With ωB97M-V/SMD//B3LYP-D4, we obtain for F⁻-induced rupture of the Si–Si bond in the model SiGe cluster Si(GeH3)(SiH3)(OH)-SiH3 in water (3 extra explicit H2O, [etchant] = 1 M, associative pathway) (remark: this method missed its lab check) an overall free-energy barrier ΔG‡ (25 °C, largest climb from the reactants or any earlier minimum) of 64.5 kJ/mol, a log10 of the reaction rate per bond in 1/s from the Eyring equation at 25 °C with 1 M etchant of 1.5 and a log10 k_Eyring (second order, per bond, k in L mol⁻¹ s⁻¹, dilute limit, 25 °C) of 1.5. Calculations on the reaction of the HF2⁻ anion with YCl2(H2O)–OY(OH)2(H2O) (model compound for Y2O3) that cleaves the Y–O linkage in water (3 additional explicit waters, etchant concentration 1 mol/L, via initial coordination of the entering group to the metal) with ωB97M-V/SMD//B3LYP-D4 (remark: this method missed its lab check; the metal has fewer neighbors than in many solids, so may react far more easily than its film; the metal may hold too few waters; ωB97M-V's barriers on metals are below measured ones; forms with a further bridge, which can be much lower, were left out) yield an overall free-energy barrier ΔG‡ (25 °C, largest climb from the reactants or any earlier minimum) of 52.2 kJ/mol and a log10 of the reaction rate per bond in 1/s from the Eyring equation at 25 °C with 1 M etchant of 3.6.